Computed values

Formula & System & Theory & Remark & Mean energy of the lowest majority-spin W d level in the conduction band (above the valence band edge) [eV] & Bottom of the lowest majority-spin W d level in the conduction band (above the valence band edge) [eV] & Top of the lowest majority-spin W d level in the conduction band (above the valence band edge) [eV] & Filling of the lowest majority-spin W d level in the conduction band [%] & Share on W of the lowest majority-spin W d level in the conduction band [%] \\
\hline
Zn₂SnO₄ (P₄₁₂₂) with 12.5% W substitution for Sn (1.5×10²¹ cm⁻³) & periodically repeated neutral dopants, lattice constants fixed at the undoped r2SCAN values, no SOC & LAK on r2SCAN geometries & not checked against measurements; dopant states pin the Fermi level, so the carrier count is an estimate & 2.57 & 2.41 & 2.72 & 96 & 72 \\